Simulation summary

Calculations on tetragonal Zr2VAu [P4/mmm] with r2SCAN meta-GGA yield a colour CIELAB (L*) of 77, a colour CIELAB (a*) of 1, a colour CIELAB (b*) of 6 and a colour CIELAB (C*) of 6.
With r²SCAN+rVV10, we obtain for downeyite (SeO2) a hole mass (in the ab plane) of 1.6 m_e and a hole mass (along c) of 2.0 m_e.
With r2SCAN meta-GGA, we obtain for orthorhombic Li2PbTiO4 [Pmn21] an electron density of states mass of 1.7 m_e, an effective density of conduction states at 300 K of 5.6e+19 per cm³, a distance to the next conduction band of 0.00 eV, a hole mass of 1.6 m_e, a hole density of states mass of 6.6 m_e and an effective density of valence states at 300 K of 4.2e+20 per cm³.
Calculations on tetragonal ScIrAl5 [P4/mmm] with r2SCAN meta-GGA yield a colour CIELAB (L*) of 78, a colour CIELAB (a*) of -2, a colour CIELAB (b*) of 2 and a colour CIELAB (C*) of 3.
Calculations on orthorhombic MgAgZn [Immm] with r2SCAN meta-GGA yield an interband ε2 (3 eV) of 8.7 and an interband ε2 (5 eV) of 2.0.
Calculations on monoclinic Ba2SrWO6 [C2/m] with r2SCAN meta-GGA yield a quadrupole coupling size (Sr) of 19.3 MHz, a highest NQR line (Sr) of 3.13 MHz, a field gradient Vzz (W) of 1.71 ×10²¹ V/m² and a field gradient's asymmetry (W) of 0.86.
Calculations on orthorhombic GdNiSn [Pnma] with r2SCAN meta-GGA yield a unscreened plasma energy of free electrons of 2.87 eV, a least unscreened plasma energy over polarisations of 2.16 eV, a lowest plasmon of 14.83 eV, a sunlight absorbed by an opaque piece of 51 %, a daylight through a 10 nm film of 30 % and a width of hyperbolic range of 0.00 eV.
Calculations on monoclinic Ag8ZnAl4 [C2/m] with r2SCAN meta-GGA yield a reflectance (450 nm) of 68 %, a reflectance (550 nm) of 70 %, a reflectance (633 nm) of 71 % and a reflectance (650 nm) of 71 %.
With r²SCAN+rVV10, we obtain for monoclinic AgIrBr6 [C2/m] a volume of 29.6 Å³ per atom.
With r2SCAN meta-GGA, we obtain for tetragonal Co4PdIn5 [P4/mmm] a mean Bader charge (Co) of -0.28 e, a mean Bader charge (Pd) of -0.60 e and a mean Bader charge (In) of 0.34 e.
With r²SCAN+rVV10, we obtain for tetragonal SnS2 [I-42d] a mean Bader basin volume (Sn) of 18.4 Å³ and a mean Bader basin volume (S) of 31.3 Å³.
Calculations on Ga4SnSb2Se [I-42m] with r²SCAN+rVV10 yield a mean electron effective mass of 0.05 electron masses.